DFT results

[r2SCAN+rVV10] Si(110) covered with hydrogen except at the reacting site, loss peak (mostly the Si-H stretch of SiH bonded to three Si) in the infrared difference spectrum (after less before, reacting groups only, field normal to the surface, 20 cm-1 line width) of the step Ga(CH3)3(g) → Ga(CH3)2* + CH3* (at two bonded surface atoms (bare Si and bare Si)), simulation cell of 1.3 nm² (remark: not checked against measurements; the product may have lower forms): magnitude of the negative IR difference peak per cell, as the intensity of one line of equal height = 14 km/mol
[HSE06 hybrid DFT] AlInP₂ in P4̄m2, No. 115, Ru at an interstitial site (Ruᵢ) (remark: a lower state may be missing; this method missed its lab check on levels): luminescence band width at 300 K for capture of an electron by the defect with charge +1 = 0.29 eV
[ωB97M-V/C-PCM//B3LYP-D4 with no outer waters] the aqueous equilibrium [Ir(H2O)6]³⁺ + C2H8N2 ⇌ [Ir(C2H8N2)(H2O)4]³⁺ + 2 H2O, ligand, in any protonation state: ethylenediamine (remark: the same calculation in ωB97M-V/SMD missed its lab check): log10 of the complex formation constant at 25 °C = 39.7
[r2SCAN + T-matrix and Boltzmann transport] periclase (MgO), Re incorporated on the Mg sublattice (Re_{Mg}), charge state +2, 3 unpaired electrons, free-carrier scattering neglected, defect concentration 1 × 10²⁰ cm⁻³ (remark: this method missed its lab check on dopants that give free carriers; the defect's scattering is probably a little low; leaves out scattering by the defect's spin or reorientation): mean defect scattering rate of 2 THz phonons = 5.4 ns⁻¹, mean defect scattering rate of 3 THz phonons = 54 ns⁻¹, mean defect scattering rate of 4 THz phonons = 370 ns⁻¹, mean defect scattering rate of 6 THz phonons = 130 ns⁻¹, mean defect scattering rate of 8 THz phonons = 80 ns⁻¹, mean defect scattering rate of 12 THz phonons = 170 ns⁻¹
[PBEsol on r2SCAN geometries] Al₂Pt in Fm3̄m, No. 225, vacancy-mediated Cr diffusion, substitutional on the Al site, paired with V_Al (remark: not checked against measurements): solute–vacancy binding enthalpy at 0 K (positive when the pair is bound) = -0.02 eV
[r2SCAN on HSE06 geometries] α-Al₂O₃ in R3̄c, No. 167, Zn–C defect pair (Zn_{Al}–C_{Al}), charge +3, spin 3/2, about C3 symmetry, nucleus: C with 3 O at 1.29 Å, part of the defect, 2.86 Å from the atom with the most spin (remark: a state with opposed spins is lower; the ground state is unsure): Voronoi spin population of the atom = 0.001 electrons
[LAK on r2SCAN geometries] amorphous indium-gallium oxide (1:2 In:Ga), O atom (bonded to 1 In and 2 Ga; 2.79 Å from the defect) at interstitial H (charge -1; as H on metal; nearest metals Ga at 1.7 Å, In at 1.9 Å, Ga at 3.1 Å, Ga at 3.2 Å and In at 3.2 Å) (remark: such values missed their lab check; a learned potential made the glass; usually not the lowest form at this charge; includes a lasting rearrangement of the glass): ¹⁷O QCC (C_Q) = 5.26 MHz
[RPBE//rev-vdW-DF2] reaction SiH₃N(CH₃)₂* → SiH₂N(CH₃)₂* + H* on Ni-terminated δ-Ni₂Si(100) (axes b < a < c) precovered with 2.9 PF₃ per nm², A = 1.05 nm² (remark: the layer rearranges into a higher form than its reference, and a lower one may exist; an adsorbed state may be short-lived; it may split as it lands): forward activation barrier from the adsorbed reactant = 0.10 eV
[r2SCAN ΔSCF on r2SCAN+rVV10 geometries] (0001)-oriented crystalline SiO₂ (α-quartz) with 9.7 geminal surface hydroxyls per nm², Si atom (in SiH3; bonded to 3 H, and to O of the surface) of the adsorbed product of the step O-H* + SiH3(NiPr2) → O-SiH3* + HNiPr2, adsorbed at a surface density of 0.70 × 10¹⁴ per cm² (remark: its lab check passed, but had no case like this; the product may have lower forms): Si 2p3/2 core-level binding energy (CLBE, from the surface's pre-adsorption vacuum level, aligned to one measured peak) = 107.37 eV, silicon 2p3/2 core-electron binding energy shift (ΔCEBE) from the same level in the substrate = -1.32 eV, initial-state part of BE(Si 2p3/2) − BE(substrate Si 2p3/2) = -1.45 eV, final-state term of ΔEB(Si 2p3/2) relative to the substrate peak = 0.13 eV
[transition-state theory on r2SCAN+rVV10] vitreous La₂Si₂O₇, reaction Si-O + NH3 → Si-NH2 + H-O of one molecule with one Si-O bond, one site chosen for a low-lying TS, bond length 1.63 Å, attacked Si neighbors: 4 O, leaving O neighbors: 1 Si + 2 La, angles to the bond: 100°, 130° (remark: not checked against measurements; a learned potential made the glass; other bonds change too; may be several orders of magnitude too high; the search is unsure in glasses with a metal; the highest of 3 saddles; rough, as the saddle's unstable mode wasn't resolved; includes a lasting rearrangement of the glass; no tunnelling or back reaction): base-10 logarithm of the per-bond reaction rate in s⁻¹ under equilibrium with the gas phase (p = 1 bar, T = 25 °C) = -2.7
[rev-vdW-DF2] cleavage of CC(O)CHC(CF)O* into CC(O)CHC(C)O* and F* on Al/Cu-terminated η2-CuAl(001) (setting with b shortest and a longest) (remark: not checked against measurements; the surface itself rearranges): reaction energy with each species adsorbed separately = -2.13 eV
[r2SCAN meta-GGA] diamond-cubic Ge, F–N defect pair (Fᵢ–N_{Ge}), at the measured lattice, charge 0, C1 but nearly Cs symmetry, local vibrational mode: the 2nd highest of 4 (remark: the structure may be metastable in r2SCAN): harmonic frequency = 579 cm^-1, vibrational wavenumber in the harmonic approximation using a cell with 64 sites and a single k point = 574 cm^-1, harmonic LVM frequency (defect nitrogen as ¹⁵N instead of ¹⁴N) = 561 cm^-1
[rev-vdW-DF2 on r2SCAN+rVV10 geometries] vitreous As₂Se₃, one NO molecule, at the limiting aperture of a single model cell, centered 1.89 Å from the closest atom of the undeformed glass, with a nearest contact of 2.17 Å from diffusant N to network As (remark: not checked against measurements; a learned potential made the glass; the search can miss sites where the gas takes an electron or reacts; what the saddle joins is unconfirmed; the gas is partly an ion, which semilocal DFT favours): overall permeation barrier along the optimal minimum-energy path (MEP) through the glass, referenced to the isolated gas species = 0.38 eV, diffusion activation energy ED (maximum along the most favourable pathway through the glass, measured from the most stable site) = 0.80 eV
[RPBE//r2SCAN+rVV10] monoclinic HfO₂(1̄11), bare, reaction AlCl3 → AlCl2* + Cl* (dissociative adsorption), simulation cell of area 1.31 nm² (remark: r2SCAN+rVV10 missed its lab check on barriers; a higher saddle may lie on the way; the saddle covers only a later part of the step): Ea (from the adsorbed state) = 0.68 eV, transition-state energy relative to the separated reactants = -1.36 eV
[RPBE//rev-vdW-DF2] F elimination from adsorbed SiH₂F to adsorbed SiH₂ on Si-terminated ZrSi₂(021) (lattice axes c < a < b) (remark: not checked against measurements): reaction energy with each species adsorbed separately = -0.04 eV
[rev-vdW-DF2] transfer of the acac ligand from Rh(acac)* to O*, forming Rh* and CH₃C(O)₂CHC(CH₃)O* on rhodium (100), acac: acetylacetonate: Rh-O bond length in the transition state (breaking bond) = 2.81 Å, carbon-oxygen distance in the activated complex (bond being formed) = 1.95 Å, modulus of the imaginary harmonic frequency of the transition structure on a rigid slab = 237 cm^-1, Q_ads^TS (Bader, net) = -1.24 e, E_ZPE(TS) − E_ZPE(IS) = 0.03 eV
[HSE06 hybrid DFT] extra oxygen atom in an interstitial position near the Al₂O₃/SiC(0001) boundary (4H polytype), 0.4 Å into the amorphous Al2O3 from interface 2, the C face, (000-1), of 4H-SiC against Al2O3, bonded to 3 Si at charge +2, bonded to 2 Al + 1 C at charge -2 (remark: one site in one model; a metastable level; includes a wider rearrangement of the stack; the defect moves or rebonds away from this site; this method missed its lab check): Fermi level above the 4H-SiC VBM at which charge states 0 and -2 have equal formation energy = 0.73 eV, 0/-2 defect level measured down from the conduction-band bottom of 4H-SiC = 2.41 eV, 0/-2 CTL referenced to the VBM of amorphous Al₂O₃ = 3.14 eV, EC − Et (0/-2, a-Al₂O₃) = 2.30 eV
[r2SCAN meta-GGA] amorphous indium-zinc oxide (2:1 In:Zn), In atom (bonded to 6 O; 2.74 Å from the defect) at an O vacancy holding two H (charge +2; as one H on metal and a hydroxyl; the missing O was bonded to 2 In and 2 Zn; nearest metals Zn at 2.2 Å, In at 2.2 Å, Zn at 2.3 Å, In at 2.6 Å and In at 2.9 Å) (remark: not checked against measurements; a learned potential made the glass; includes a lasting rearrangement of the glass; without the cell's charged background, about 0.2 eV higher per unit of positive charge; with the core hole its sign may differ): initial-state chemical shift of the In 1s binding energy from its mean in the defect-free film = -0.06 eV, In 1s BE shift (initial state only, same atom, defective minus pristine) = 0.09 eV
[r2SCAN+rVV10] H-covered GaN(0001), with one Sc atom in the nearest like top site that isn't bonded to the site, reaction H* + H* → H2(g) (recombinative desorption) at two neighbouring top atoms (Ga-H and Ga-H), 3/4 ML H, 1.05 nm² supercell (remark: the saddle may be that of another motion): ZPE correction to the activation barrier, measured from an intermediate = -0.04 eV
[optB88-vdW//rev-vdW-DF2] HBr adsorbate on Al-terminated Al₃Ta(110) bearing 7.2 Br atoms nm⁻², A = 1.4 nm² (remark: the same calculation in rev-vdW-DF2 missed its lab check on clean surfaces; the surface itself rearranges; the layer has a lower arrangement that the search missed; may include a further rebuilding of the surface): adsorption energy E_ads (negative = bound) = -0.28 eV, E_ads − E_ads(clean surface), positive if weaker = 0.05 eV
[RPBE//rev-vdW-DF2] *COOH → *CO₂ + *H on NiAl(100) (Al-terminated): forward activation barrier from the adsorbed reactant = 0.97 eV
[r2SCAN on HSE06 geometries] rutile GeO₂, N–N defect pair (N_{O}–N_{O}), charge -1, spin 1/2, about C1 symmetry, nucleus: Ge with 5 O at 1.87 to 1.93 Å and 1 N at 1.90 Å, 1.9 Å from the atom with the most spin: CQ(⁷³Ge) = 33.0 MHz, Voronoi spin population of the atom = -0.007 electrons
[HSE06 hybrid DFT] V_O close to the interface of SiO₂ with unstrained Si₀.₂₅Ge₀.₇₅(001), in a-SiO₂, 0.0 Å from interface 1, site bonded to 2 Si, EF at the Si₀.₂₅Ge₀.₇₅ VBM, referenced to molecular O₂ (remark: one site in one model; not checked against measurements): E^f (q = 0) = 4.58 eV, E^f (q = -1) = 7.89 eV, E^f (q = -2) = 8.98 eV
[LAK] Cl on O's site in a stack of amorphous Al2O3 between Ru(0001) electrodes, 8.4 Å from the electrode's outer plane at interface 1, in the amorphous Al2O3, at a site bonded to 3 Al, 10.5×10¹³ per cm² (remark: one site in one model; includes another atom's leaving its site; includes a wider rearrangement of the stack; a lone defect's would differ; not checked against measurements): defect formation energy for electrons exchanged with the electrode Fermi level, with respect to Cl₂ and O₂ molecules = 1.46 eV